DFT results

| crystal | space group | method | ρ [g/cc] | formation energy ΔEcp relative to the most competing phases [meV per atom] | crystal binding energy relative to isolated atoms [eV per atom] |
|---|---|---|---|---|---|
| Zr₅S₉F₂ | No. 8 | r2SCAN+rVV10 | 3.78 | 50 | 5.81 |
| GdBi₂O₄Cl | No. 123 | r2SCAN+rVV10 | 8.39 | -82 | 5.03 |